Calculations on a Ga atom (bonded to 4 O; 3.62 Å from the defect) at interstitial H (charge -1; as H on metal; nearest metals Ga at 1.5 Å, Zn at 2.7 Å, Ga at 2.8 Å, Ga at 3.0 Å and In at 3.0 Å) in low-density amorphous structure of InGaZnO4 at 5.24 grams per cubic centimetre with r2SCAN (remark: not checked against measurements; a learned potential made the glass; usually not the lowest form at this charge; without the cell's charged background, about 0.2 eV higher per unit of positive charge; with the core hole its sign may differ) yield a Ga 1s binding energy shift in the initial-state approximation, relative to the Ga mean in the pristine film of 0.30 eV and an initial-state Ga 1s core-level shift (CLS) from the same atom's binding energy in the pristine structure of 0.14 eV. Calculations on a Ga atom (bonded to 4 O; 3.60 Å from the defect) at interstitial H (charge -1; as H on metal; nearest metals Zn at 1.5 Å, Ga at 2.1 Å, In at 3.3 Å, Zn at 3.4 Å and Ga at 3.5 Å) in amorphous In-Ga-Zn oxide (In:Ga:Zn = 1:2:1) with r2SCAN (remark: not checked against measurements; a learned potential made the glass; usually not the lowest form at this charge; includes a lasting rearrangement of the glass; without the cell's charged background, about 0.2 eV higher per unit of positive charge; with the core hole its sign may differ) yield a Ga 1s binding energy shift in the initial-state approximation, relative to the Ga mean in the pristine film of -0.06 eV and an initial-state Ga 1s core-level shift (CLS) from the same atom's binding energy in the pristine structure of 0.20 eV. With r2SCAN, we obtain for a Ga atom (bonded to 5 O; 2.91 Å from the defect) (the higher in shift of 2 such) at an O vacancy holding two H (charge 0; as two H on metals; the missing O was bonded to 3 Ga; nearest metals Ga at 1.6 Å, Ga at 1.8 Å, Ga at 2.7 Å, Ga at 2.8 Å and Ga at 3.4 Å) in non-crystalline Ga2O3 (remark: not checked against measurements; a learned potential made the glass; with the core hole its sign may differ) a Ga 1s binding energy shift in the initial-state approximation, relative to the Ga mean in the pristine film of -0.05 eV and an initial-state Ga 1s core-level shift (CLS) from the same atom's binding energy in the pristine structure of 0.07 eV. With r2SCAN, we obtain for a Ga atom (neighbours O at 1.82, 1.83, 1.85 and 1.98 Å; nearest metal In at 3.09 Å; 2.33 Å from the defect) at interstitial H (charge +1; as a hydroxyl; nearest metals Ga at 2.3 Å, Zn at 2.5 Å, In at 2.7 Å, Ga at 2.7 Å and Zn at 2.8 Å) in amorphous 2:1:1 indium-gallium-zinc oxide (remark: not checked against measurements; a learned potential made the glass; without the cell's charged background, about 0.2 eV higher per unit of positive charge; with the core hole its sign may differ) a Ga 1s binding energy shift in the initial-state approximation, relative to the Ga mean in the pristine film of 0.31 eV and an initial-state Ga 1s core-level shift (CLS) from the same atom's binding energy in the pristine structure of 0.45 eV.